{"formula": "hydroxylated α-cristobalite SiO2(101) (single silanols, 4.9 OH/nm²)", "case": "band of the Si-O stretch of O bonded to Hf and Si (mixed with the Hf-O stretch of O bonded to Hf and Si; one mode per cell) at the reacting site after the step O-HfBr3* + H → O-HfBr2* + HBr (earlier: HfBr4 binds at O-H and loses Br as HBr), cell covering 1.6 square nanometres", "xc": "rev-vdW-DF2", "remark": "such values missed their lab check in r2SCAN+rVV10; the product may have lower forms", "harmonic wavenumber [1/cm]": 999}